Calculated properties

monoclinic ordered SnHg2Se1.5Te1.5 (Cm)
functional: MACE-MPA-0 (machine-learned potential)
volume: 29 Å^3/atom

orthorhombic ordered Zr0.5Ti4.5Ge3 (Amm2)
functional: PET-OMat-S (machine-learned potential)
volume: 17 Å^3/atom